DFT results

[r²SCAN] InGaZnO4 in the amorphous state, Ga atom (bonded to 5 O; to 6 O without the defect; 2.75 Å from the defect) at interstitial H (charge -1; as a hydroxyl; nearest metals Ga at 2.2 Å, Zn at 2.3 Å, Ga at 2.7 Å, Ga at 2.7 Å and In at 3.0 Å) (remark: such values missed their lab check; a learned potential made the glass; metals trap two of the electrons, and in HSE06 such forms are almost never as stable as charge +1): nuclear quadrupole coupling constant C_Q of ⁷¹Ga = 15.2 MHz, η (EFG) = 0.67